{"formula": "reaction C2H2* → 2 CH* on Ir(111) precovered with 7.8 CH per nm²", "case": "slab cell with a surface area of 1.03 nm²", "xc": "harmonic transition-state theory on rev-vdW-DF2", "remark": "this method missed its lab check on clean surfaces' barriers; the barrier may be too high, as the path starts above the reactants' lowest state", "log10(kf/s⁻¹) at 200 °C": 0.7, "log10(kf/s⁻¹) at 300 °C": 2.9, "log10(kf/s⁻¹) at 400 °C": 4.4, "log10 of the reverse rate constant in s⁻¹ at 300 °C, per site at unit coverages": 1.5}
{"formula": "splitting of chemisorbed HCHO into adsorbed HCO and a hydrogen adatom on Si-terminated MoSi2(112) with the tetragonal structure", "xc": "harmonic transition-state theory on rev-vdW-DF2", "remark": "this method missed its lab check on barriers", "log10(kf/s⁻¹) at 200 °C": 2.4, "log10(kf/s⁻¹) at 300 °C": 4.3, "log10(kf/s⁻¹) at 400 °C": 5.6, "log10 of the reverse rate constant in s⁻¹ at 300 °C, per site at unit coverages": 5.4, "log10 of the reactive sticking probability at 300 °C": 0.0}
{"formula": "dissociation of adsorbed CN into C and N adatoms on the Al-terminated Al3Ta(110) surface", "xc": "harmonic transition-state theory on RPBE//rev-vdW-DF2", "log10(kf/s⁻¹) at 200 °C": -3.4, "log10(kf/s⁻¹) at 300 °C": -0.5, "log10(kf/s⁻¹) at 400 °C": 1.5, "log10 of the reverse rate constant in s⁻¹ at 300 °C, per site at unit coverages": 3.9}
{"formula": "step in which adsorbed CH3C(CH2)CH3 and adsorbed O react to give adsorbed CH3C(CH2)CH2 and adsorbed OH on W(110)", "xc": "harmonic transition-state theory on optB88-vdW//rev-vdW-DF2", "remark": "the same calculation in rev-vdW-DF2 missed its lab check on barriers", "200 °C forward rate constant per site at unit coverages, log10(k/s⁻¹)": -1.5, "300 °C forward rate constant per site at unit coverages, log10(k/s⁻¹)": 1.0, "400 °C forward rate constant per site at unit coverages, log10(k/s⁻¹)": 2.7, "log10 of the reverse rate constant in s⁻¹ at 300 °C, per site at unit coverages": 5.5}